{"formula": "rhombohedral ZrSiC₂", "sg": "R3m", "case": "(11-20) facet, 9.9 Å slab", "xc": "SevenNet-0 (machine-learned potential)", "surface energy [J/m²]": 1.53}
{"formula": "rhombohedral Ca₂N", "sg": "R-3m", "xc": "PBEsol", "density of states within about 0.2 eV of the Fermi level [states/eV per atom]": 0.296, "mean Fermi velocity [10⁵ m/s]": 4.637}
{"formula": "rhombohedral ordered Sn₀.₅Ge₂.₅N₄", "sg": "R-3m", "case": "C-for-N substitution (next to 4 Ge), 1 out of 16", "xc": "PBE", "remark": "doubtful: it includes the strain energy of another functional's geometry", "substitution energy [eV]": 2.72}
{"formula": "InGa2N3", "sg": "P63mc", "case": "As substituting for N (next to 1 Ga and 3 In), 1 in 18", "xc": "PBEsol", "lattice constant a [Å]": 3.328, "lattice constant c [Å]": 16.50, "mean distance from the doped site to its 4 nearest neighbours [Å]": 2.403, "change in volume per atom [%]": 3.944}
{"formula": "Co3Pd", "sg": "Pm-3m", "xc": "SevenNet-0 (machine-learned potential)", "bulk modulus [GPa]": 175}
{"formula": "hexagonal NbWSe₄", "sg": "P-6m2", "case": "Cl-for-Se substitution (next to 3 W), 2.78% Cl doping", "xc": "PBE+D3(BJ)", "lattice constant a [Å]": 3.342, "lattice constant c [Å]": 12.67, "mean distance from the doped site to its 3 nearest neighbours [Å]": 2.484, "change in volume per atom [%]": -0.309}
{"formula": "trigonal Ge₅Sn", "sg": "P3m1", "case": "neutral Ge vacancy (site 4 of 5), 24-atom supercell", "xc": "SCAN", "density of states within about 0.4 eV of the Fermi level [states/eV per atom]": 0.226}
{"formula": "zincblende GaAs", "sg": "F-43m", "case": "(110) facet, 12.2 Å slab", "observed": "surface energy = 0.73 J/m² (single crystal, (110) face, indentation bend fracture)", "xc": "PBE", "surface energy [J/m²]": 0.57}